Calculations on Mg2Be2ZnTe5 (R3m) (at 1 GPa) with r2SCAN meta-GGA yield a density of states within about 0.2 eV of the Fermi energy of 0.208 states/eV per atom.
With r2SCAN meta-GGA, we obtain for HgMg$_2$Te$_3$ (Imm2, no. 44) an E$_f$ of -0.76 eV per atom.
Calculations on ZrSiS4 (I41/amd) (at 1 GPa) with DFT (PBEsol) yield a mean atomic volume of 20.5 Å^3/atom.
Calculations on Au$_2$LiMn (Fm-3m, no. 225) with r2SCAN meta-GGA yield a density of states within about 0.2 eV of the Fermi energy of 0.379 states/eV per atom, a ⟨v$_F$⟩ of 9.170 10⁵ m/s, a spin polarisation in the vicinity of the Fermi level of -27.65 % and a maximum spin magnetic moment on a single atom of 4.213 Bohr magnetons.
Calculations on AsKLiTl (R3m, no. 160) with r2SCAN meta-GGA yield a mean atomic volume of 28.3 Å^3/atom.
Calculations on Al$_3$CuP$_2$Se$_2$ (P-4m2, no. 115) with MACE-MPA-0 (machine-learned potential) (remark: without LO-TO splitting) yield an ω$_{max}$(Γ) of 424 1/cm.
Calculations on HgK$_2$Se$_2$ (C2/m, no. 12) with r2SCAN meta-GGA yield a mean atomic volume of 37.3 Å^3/atom.
Calculations on CoIr$_2$Pd$_3$ (R32, no. 155) with r2SCAN meta-GGA yield a calculated energy band gap of 0.00 eV.